Simulation summary

RbPdCd3 (R-3m), (01-12) surface
functional: r2SCAN+rVV10
surface energy γ: 0.57 J m⁻²

Li2WO4(IV)
functional: G0W0 with the Bethe-Salpeter equation (from r2SCAN)
lowest zero-momentum exciton energy EX (G0W0/BSE): 4.53 eV
computed excitonic binding energy entering the optical bandgap: 1.53 eV